Computed values

Within HISS+SOC, In$_{2}$AgNiCu (space group Cm) is found to have a computed electronic band gap of 0.00 eV.
Within r2SCAN-L, ScInO$_{2}$ (space group R$\bar{3}$m) is found to have an electronic density of states near the Fermi level (within about 0.2 eV) of 0.255 states/eV per atom and an average v$_{F}$ of 3.581 10⁵ m/s.
cubic Laves phase Co$_{2}$Ti (+3% biaxial strain in (110), no Poisson relaxation) was studied in PET-MAD-S 1.6 (machine-learned potential), where its ΔE vs. the undeformed cell equals 27.15 meV atom⁻¹ and its avg. in-plane stress (+ = tension) equals 11.53 GPa.
Within SOGGA, VTiAs (space group P4/nmm) is found to have an average volume per atom of 15.2 Å³ per atom.
CoRu$_{2}$Ta (space group P4/mmm) was studied in DFT (LDA), where its electronic density of states near the Fermi level (within about 0.2 eV) equals 1.060 states/eV per atom and its average v$_{F}$ equals 4.098 10⁵ m/s.
Within DFT-r2SCAN, InCd$_{2}$PN$_{4}$ (space group Pmn2$_{1}$) is found to have a harmonic average of the effective mass of holes over crystal directions of 1.089 m_0.
Within DFT-r2SCAN, GaZr$_{4}$SiC$_{2}$ (space group P$\bar{6}$m2) is found to have an electronic density of states near the Fermi level (within about 0.2 eV) of 0.347 states/eV per atom.
Within DFT-r2SCAN, AlCuNi (space group Cmcm) (biaxially strained by +2.4% in the (010) plane) is found to have an average volume per atom of 12.0 Å³ per atom.
LiScRhSb (space group F-43m) was studied in DFT-PBEsol, where its effective mass of electrons equals 0.51 m_0.
Within SCAN, ordered CdSn$_{2}$Se$_{2.5}$Te$_{0.5}$ (space group P3m1) (remark: doubtful: it includes the strain energy of another functional's geometry) is found to have an E$_{f}$ of -0.39 eV/atom.
Zn$_{6}$AuPdIr$_{4}$ (space group I4/mmm) (-1% [001] uniaxial strain) was studied in PET-MAD-S 1.6 (machine-learned potential), where its wavenumber of the lowest-lying optical phonon at the Brillouin zone centre (negative if imaginary) equals 52.87 cm^-1.
Within rev-vdW-DF2, ordered SnS$_{0.5}$Se$_{1.5}$ (space group Pm) (remark: doubtful: it includes the strain energy of another functional's geometry) is found to have an E$_{f}$ of -0.30 eV/atom.
ordered Sc$_{0.5}$Ga$_{0.25}$Al$_{0.25}$N (space group I$\bar{4}$) was studied in AM05, where its effective mass of electrons equals 1.63 m_0.
Within DFT-PBEsol, CdGaSbSe (space group R3m) (on the lattice of CdGaSbS) is found to have a computed min. direct gap of 0.387 eV.
Within DFT-r2SCAN, Be2Zn3CdSeS3Te2 (space group P1) is found to have an average volume per atom of 21.8 Å³ per atom.
CdPt$_{3}$ (space group Pm$\bar{3}$m) (biaxially strained by -1.6% in the (001) plane) was studied in DFT (LDA) (remark: without LO-TO splitting), where its top zone-centre optical mode equals 213 cm^-1.
Within DFT-r2SCAN, TaIrO$_{4}$ (space group I4$_{1}$md) is found to have an E$_{f}$ of -2.06 eV/atom.
Within DFT-r2SCAN, SnHgAg$_{2}$S$_{4}$ (space group I$\bar{4}$2m) (-0.5% [001] uniaxial strain) (remark: without LO-TO splitting) is found to have a top zone-centre optical mode of 334 cm^-1.
RbKCa2As2 (space group P4mm) was studied in DFT-HSE06, where its effective mass of electrons equals 0.24 m_0.
CoPd3 (space group Pm-3m) was studied in DFT-HSE06, where its average volume per atom equals 14.6 Å³ per atom.
AgSrBa (space group I4mm) was studied in DFT-PBEsol, where its bulk modulus equals 19 GPa.
Within DFT-r2SCAN, Al$_{2}$SrO$_{4}$ (space group C2) is found to have a static ε$_{r}$ of 10.7.
InAu$_{2}$Ag (space group P4/mmm) was studied in DFT-r2SCAN (remark: doubtful: the cell and its end members may not have kept one structure), where its ΔE$_{mix}$ vs. Pm$\bar{3}$m Ag$_{3}$In and Pm$\bar{3}$m Au$_{3}$In equals -55.57 meV atom⁻¹.
K2InH5 (space group P4/mmm) was studied in LDA (VWN), where its computed electronic band gap equals 0.82 eV.